First-principles data

NiMn3Lu2Ge4 (C222, No. 21)
functional: DFT (PBEsol)
net magnetic moment μ: 0.50 μB/atom

In2S2Te (Cc)
functional: HSE06 hybrid DFT
computed E_g: 2.14 eV